Simulation summary

rhombohedral ZnCaPH (#166)
functional: DFT (PBEsol)
m_h* (harmonic average over directions): 0.266 m_e
G_H: 50.35 GPa
isotropic Young's modulus in the Voigt–Reuss–Hill (VRH) scheme: 120.5 GPa
c11: 148.3 GPa
c12: 39.15 GPa

C2F4 (P21/c), at 1 GPa
functional: vdW-DF3-opt1
mean atomic volume: 11 Å^3/atom

hexagonal Sc4N2SbTe (#187)
functional: vdW-DF2
mean atomic volume: 18 Å^3/atom

AlGa3GeO8 (Cm)
functional: SevenNet-l3i5 (machine-learned potential)
transverse wave speed c_T in a polycrystalline solid: 3.890 km/s
θ_D from the mean sound velocity: 581.0 K

trigonal V2HfBaO8 (#164), +1% (10-10) biaxial strain
functional: DFT (r2SCAN)
unit-cell parameter c: 7.365 angstrom
crystal density: 4.500 g/cm^3
average distance from each atom to its closest neighbor: 1.822 angstrom
shortest Ba–neighbor distance in the first coordination shell: 2.860 angstrom
maximum first-shell bond length around barium: 2.878 angstrom
out-of-plane strain ε_⊥ for the (10-10) orientation: -0.840 %

hexagonal TiK2H6 (#189)
functional: DFT (PBEsol)
c13: 10.52 GPa
c33: 120.0 GPa
c44: 20.22 GPa
ν_VRH: 0.233
isotropic aggregate V_P: 5.913 km/s
transverse wave speed c_T in a polycrystalline solid: 3.489 km/s

monoclinic MgAg2GeSe2Te2 (#5), lattice fixed to that of Ag2CdGeSe2Te2
functional: hybrid DFT (HSE06)
calculated band gap: 1.0 eV

rhombohedral MgGeN2 (#166), -0.5% uniaxial strain parallel to [11-20]
functional: PET-OMAD-S (machine-learned potential)
strain energy: 0.298 meV atom⁻¹
stress along the uniaxial loading direction (positive for tension): -2.065 GPa